According to TPSSh, BaSrAgAuO4 in P-1 has a V/N of 16.8 Å3/atom.